Cs2Ag2HfSe4 (C222); r²SCAN; orientationally averaged effective hole mass (harmonic average): 0.805 m0